{"formula": "B20 chromium monogermanide", "xc": "rSCAN", "density of states within about 0.2 eV of the Fermi level [states/eV per atom]": 0.537, "spin polarisation near the Fermi level [%]": -39.09, "largest spin moment on one atom [μB]": 2.089}
{"formula": "columbite-type tin(IV) oxide", "case": "-1.5% biaxial strain in the (100) plane", "xc": "r2SCAN meta-GGA", "mean electron effective mass [electron masses]": 0.21, "measured": "unstrained SnO2 (P42/mnm): electron mass 0.3 m_e (density-of-states)"}